β-Si3N4(0001) with 6.0 NH2 and 6.0 NH per nm², C atom (in C5H13O2Si; bonded to 3 H and C) of the adsorbed product of the step N-H* + Si(nPr)(OMe)3 → N-Si(nPr)(OMe)2* + MeOH, coverage 0.67 per nm² by HSE06 ΔSCF on r2SCAN+rVV10 geometries (remark: not checked against measurements; the product may have lower forms) -> core-level C 1s binding-energy shift (relative to C bonded to 3 H and C in gaseous Si(nPr)(OMe)3) -1.02 eV
clean Ru(0001), C atom (in CH3Cl2Si; bonded to 3 H and Si) of reacted SiMeCl3 (split into CH3Cl2Si (on Ru) and Cl (on Ru)), surface coverage 0.99 nm⁻² by RPBE ΔSCF on r2SCAN+rVV10 geometries (remark: not checked against measurements; other products may be lower) -> core-level C 1s binding-energy shift (relative to C bonded to 3 H and Si in gaseous SiMeCl3, after adding the adsorbate-free surface's work function) -1.93 eV